Calculated properties

At the SCAN level, ZnHgIn4S8 (F-43m) (remark: doubtful: it includes the strain energy of another functional's geometry) shows an enthalpy of mixing ΔH_mix from the Fd-3m end members ZnIn2S4 and HgIn2S4 of 8.533 meV/atom.